DFT results

crystal & symmetry & case & theory & remark & result \\
\hline
Ni$_4$Pd$_3$ & Imm2, No. 44 & ferromagnetically ordered & HSE06 & doubtful: it includes the strain energy of another functional's geometry & formation energy -0.16 eV/atom \\
GaInPAs & Cm, No. 8 & - & r²SCAN & - & unit-cell edge length a 13.61 Å; b-axis length 4.087 Å; lattice constant c 7.081 Å; density 4.974 g/cm³; average distance from each atom to its closest neighbor 2.445 Å; interaxial angle β in the conventional cell 99.98 deg \\
CrMn$_2$B$_6$ & P6/mmm, No. 191 & - & PBEsol & without LO-TO splitting & highest Γ-point phonon frequency 983 cm^-1 \\
CuNiCo & P3m1, No. 156 & pressure: 8 GPa & rSCAN & - & magnetic moment per atom 0.81 μB/atom \\